When MnIrTe [F-43m] is calculated with DFT (LDA), the formation energy from the elements is 0.15 eV per atom.
We ran DFT-HSE06 on NiRhCaSi2 [I-4m2] (-1.2% [110] uniaxial strain) and found that its DOS within ~0.2 eV of EF is 0.409 states/eV per atom, its strain energy is 0.960 meV/atom and its longitudinal stress in uniaxial tension (+) or compression (−) is -1.537 GPa.
When YHfInAl [P4mm] is calculated with MS-B86bl, the DOS within ~0.2 eV of EF is 0.867 states/eV per atom.
We ran DFT-PBEsol on Mg3BeSeS3 [Cm] and found that its shear modulus (VRH average) is 21.35 GPa, its Hill Young's modulus EH is 57.28 GPa, its ω_max(Γ) of the simulation cell is 487.7 cm^-1, its VRH Poisson's ratio is 0.341, its isotropic aggregate VP is 5.921 km/s and its vt (polycrystal) is 2.906 km/s.
When Na2BeGeSe3S [P1] (-1.5% biaxial strain in the (001) plane) is calculated with PET-OMat-S (machine-learned potential), the strain energy is 2.421 meV/atom and the average in-plane stress (tensile positive) is -1.060 GPa.
When Mg2NaCsSbAs [Imm2] is calculated with DFT-PBEsol (remark: doubtful), the static k value is 15.2.
We ran PET-MAD-S 1.6 (machine-learned potential) on W2N [P63/mmc] (+4.5% (10-10) biaxial strain, out-of-plane dimension fixed) and found that its lowest ω_opt(Γ) (< 0 if imaginary) is 71.34 cm^-1.
We ran DFT-PBEsol on Mg3Se2Te [Imm2] and found that its formation energy from the elements is -1.07 eV per atom.